Calculated properties

DFT (PBEsol) predicts that Co2Fe (I4/mmm) has a density of states within about 0.2 eV of the Fermi level of 0.809 states/eV per atom, a mean Fermi velocity of 3.674 10⁵ m/s, a spin polarisation near the Fermi level of -43.52 % and a largest spin moment on one atom of 2.459 μB.
As measured, SnMnCu2 (Heusler, Fm-3m) has an ordered moment of 4.1 μB (for Mn). r2SCAN meta-GGA gives SnMnCu2 (Cmcm) a density of states within about 0.2 eV of the Fermi level of 0.400 states/eV per atom, a spin polarisation near the Fermi level of -32.95 % and a largest spin moment on one atom of 3.904 μB.
DFT (PBE) gives PtTiSi2 (Pmn21) (+1.5% biaxial strain in the (001) plane, other dimensions held) a density of states within about 0.2 eV of the Fermi level of 0.451 states/eV per atom, an energy relative to the unstrained cell of 6.755 meV/atom and a mean in-plane stress, positive in tension of 4.899 GPa.
DFT (PBE) predicts that Cr2OTeCl2 (Pmm2) (on the lattice of Cr2OTeBr2) has a density of states within about 0.2 eV of the Fermi level of 0.559 states/eV per atom, a spin polarisation near the Fermi level of 91.74 % and a largest spin moment on one atom of 4.062 μB.
DFT (PBEsol) predicts that AuMg (Pm-3m) (on the lattice of LiAu) has a density of states within about 0.2 eV of the Fermi level of 0.242 states/eV per atom.
r2SCAN meta-GGA predicts that SnGaMn6 (P-6m2) has a density of states within about 0.2 eV of the Fermi level of 0.824 states/eV per atom, a spin polarisation near the Fermi level of -18.45 % and a largest spin moment on one atom of 2.477 μB.
PBE+D3 gives SiS2 (P63/mmc) a density of states within about 0.2 eV of the Fermi level of 0.132 states/eV per atom.
BLYP gives Re3B (Cmcm) (-1% uniaxial strain along [100]) a density of states within about 0.2 eV of the Fermi level of 0.538 states/eV per atom.
revPBE+D3 gives AlGaNAs (Pmm2) (+5.4% shear strain between [001] and [100]) a density of states within about 0.2 eV of the Fermi level of 0.163 states/eV per atom and a mean Fermi velocity of 4.699 10⁵ m/s.
r2SCAN meta-GGA predicts that Sn8AuAg (C222) (on the lattice of NiAuSn8) has a density of states within about 0.2 eV of the Fermi level of 0.408 states/eV per atom.
DFT-LDA gives Cu3Ag2Se4 (P-43m) (+1.6% biaxial strain in the (001) plane) (remark: doubtful) a density of states within about 0.2 eV of the Fermi level of 0.728 states/eV per atom.
SCAN gives IrRuSi4 (R-3m) a density of states within about 0.2 eV of the Fermi level of 0.530 states/eV per atom.